electron-impact ion-pair formation from gas-phase Ti(O)H₂ giving rearranged TiH₂⁺ and O⁻ by B2GP-PLYP-D3(BJ)//ωB97X-D3(BJ) (remark: not checked against measurements) => thermodynamic threshold energy at 0 K 12.67 eV
SnBr₃ + Cl⁺ + 2e⁻ channel in the electron ionization of gas-phase SnClBr₃ by r²SCAN-D4//ωB97X-D3(BJ) (remark: not checked against measurements) => thermodynamic threshold energy at 0 K 16.41 eV